r²SCAN gives Ni$_{4}$CaGe$_{6}$ (No. 121) an average interband contribution to Im(ε) in the 800–2500 nm range of 37.

r2SCAN+rVV10 shifted to the HSE06 gap predicts that Mg$_{2}$RaAs$_{2}$ (No. 164) has a calculated offset of the absorption onset above the band gap of 0.23 eV, an absorption threshold for vertical transitions at α = 10 μm⁻¹ of 2.26 eV, an optical absorption coefficient for vertical transitions at a wavelength of 589 nm of 2.4 per μm and a photovoltaic efficiency limit of a 0.5 μm film from direct optical transitions of 20.8 %.